{"formula": "FeCrWO6", "sg": "P42nm, #102", "case": "temperature: 300, mass of: W, mass: 127.6", "xc": "Boltzmann equation in the hybrid HSE06, with W's mass set to 127.6", "remark": "without scattering by spins", "mean lattice thermal conductivity at 300 K by the Boltzmann equation in HSE06, with one element's mass changed [W/(m K)]": 8.63, "lattice thermal conductivity in its best direction at 300 K by the Boltzmann equation in HSE06, with one element's mass changed [W/(m K)]": 8.82, "lattice thermal conductivity in its worst direction at 300 K by the Boltzmann equation in HSE06, with one element's mass changed [W/(m K)]": 8.25, "ratio of the best direction's lattice thermal conductivity to the worst's at 300 K by the Boltzmann equation in HSE06, with one element's mass changed": 1.07, "mean lattice thermal conductivity with one isotope of each element at 300 K by the Boltzmann equation in HSE06, with one element's mass changed [W/(m K)]": 8.66, "lattice thermal conductivity along a at 300 K by the Boltzmann equation in HSE06, with one element's mass changed [W/(m K)]": 8.82}